Computed values

r2SCAN predicts that interstitial H near the interfaces of the Si(001)/SiO2/HfO2 stack (2.0 Å into the amorphous HfO2 from interface 3, the second interface of SiO2 with HfO2, bonded to 1 O at charge +1, bonded to 2 Hf at charge -1, Fermi level at the VBM of Si, against H2 molecules) (remark: one site in one model; not checked against measurements) has a formation energy, charge state +1 of 0.27 eV. PBEsol on r2SCAN geometries predicts that Ti on Mo's site in Mo2C (space group Pbcn) (rich limits set by the pure elements or spontaneous vacancies, ignoring other compounds) (remark: not checked against measurements) has a Ti impurity formation energy in the Mo-rich limit, referenced to bulk Ti of -1.35 eV and a Ti impurity formation energy in the C-rich limit, referenced to bulk Ti of -1.65 eV. r2SCAN gives an O atom (bonded to 1 In and 3 Zn at 1.90 to 2.15 Å) in amorphous oxide of In and Zn in the atomic ratio 1:2 (pristine, quenched model 7) (remark: such values missed their lab check; a learned potential made the glass) a NQCC C_Q for ¹⁷O of -1.68 MHz and a quadrupole asymmetry parameter η of 0.20. r2SCAN + Landauer transport gives the bcc W Σ3 (111)[1-10] symmetric tilt GB with Ru at the boundary (taking the place of tungsten atoms, 5.75 solute atoms per square nanometre) (remark: this method missed its lab check on pure metals' clean boundaries; may not be converged) a segregation-induced change in GB specific resistance of 0.9 fΩ m², a resistance-area product of 2.37 fΩ m², an electron reflection coefficient R (mean) of 66.7 % and an area-normalized Landauer conductance of 0.2815 ×10¹⁵ S/m². PBEsol ΔSCF on r2SCAN+rVV10 geometries predicts that a Cl atom (bonded to Si) of intact adsorbed SiH3Cl on clean (100) surface of TiN (adsorbed at a surface density of 0.86 × 10¹⁴ per cm²) (remark: its lab check passed, but had no case like this; at best metastable, as a reacted form is lower; the hole is probably overscreened in this small cell; a charge-transfer final state, so the main line may lie higher) has a Cl 2p3/2 BE (vs. EF, one-point calibration to experiment) of 199.20 eV. HSE06-D3(BJ)//r2SCAN+rVV10 with a CCSD(T) cluster correction predicts that the etch step (*O)SiF3 + HF(g) + NH3(g) → *OH + NH3(g) + SiF4(g) (HF breaking the last Si-O back bond, with NH3 as the proton's relay; once the site has reacted with 1 HF) on α-quartz SiO2(0001) surface with 9.7 F atoms/nm² (simulation box with 1.44 nm² in-plane area) (remark: not checked against measurements) has a ΔE_ads of the co-adsorbed reactant pair (negative if favorable) of -0.67 eV, a ΔE (separated reactants → separated products) of -0.09 eV, an E(adsorbed products) − E(separated reactants) of -1.10 eV and an energy to remove the two co-adsorbed product molecules to the gas phase of 1.01 eV. r2SCAN predicts that Mg on Zr's site next to Ti on Zr's site in monoclinic ZrO2 (space group P21/c) (charge -2, atom: Ti with 7 O at 1.80 to 2.39 Å, part of the defect) has a QTAIM atomic charge of Ti in the ground state of 2.28 e. LAK on r2SCAN geometries gives an O atom (neighbours In at 2.08 Å (which has 5 O), In at 2.20 Å (6 O), In at 2.22 Å (5 O), In at 2.34 Å (5 O); 2.47 Å from the defect) at an O vacancy (charge +2; the missing O was bonded to 3 In and 1 Zn; nearest metals In at 2.2 Å, In at 2.4 Å, Zn at 2.7 Å, In at 2.7 Å and Zn at 2.9 Å) in amorphous In-Ga-Zn oxide (In:Ga:Zn = 3:1:1) (remark: such values missed their lab check; a learned potential made the glass) a NQCC C_Q for ¹⁷O of -2.22 MHz and a quadrupole asymmetry parameter η of 0.39. PBE0-D3(BJ)/SMD//B3LYP-D4 gives the aqueous-phase scission of the Si-O linkage by H2PO4⁻ in the Si(CH3)(OH)2-OSi(OH)3 cluster representing an organosilicate low-κ dielectric (associative pathway, 3 additional explicit waters, etchant concentration 1 mol/L) (remark: this method missed its lab check) a Gibbs free energy of the reactant complex relative to the separated reactants at 25 °C of -20.7 kJ/mol, a Gibbs free energy of the first transition state (Si-O bond formation) relative to the separated reactants at 25 °C of 52.8 kJ/mol, a free energy of the adduct intermediate relative to the isolated reactants at 25 °C of 49.5 kJ/mol, a Gibbs free energy of TS2 (Si–O bond cleavage with H transfer) relative to the separated reactants at 25 °C of 65.8 kJ/mol and a product-complex free energy at 25 °C, referenced to the free reactants of -11.3 kJ/mol. r2SCAN-D4/SMD//B3LYP-D4 with no outer waters predicts that the aqueous conversion of [WO(C2O4)3]²⁻ (pentagonal bipyramidal, singlet, ligand bound by 6 carboxyl O) to [WO2(C2HO4)2(C2O4)]²⁻ (octahedral, singlet, ligand bound by 4 carboxyl O, protonated at carboxyl O ×2) (balanced by liquid water; ligand, in any protonation state: oxalate) (remark: not checked against measurements) has a standard free energy change ΔG° at 25 °C of 32.1 kJ/mol. HSE06 on r2SCAN geometries gives a Zn atom (bonded to 4 O at 1.93 to 2.05 Å) in amorphous oxide of In and Zn in the atomic ratio 1:1 (pristine, quenched model 6) (remark: such values missed their lab check; a learned potential made the glass) a zinc-67 quadrupolar coupling C_Q of 17.9 MHz. PBEsol gives an Ag adatom on Pt(100) (remark: the same calculation in r2SCAN+rVV10 missed its lab check on metal adatoms) an Eb of the adatom relative to the free atom (negative = bound) of -3.411 eV.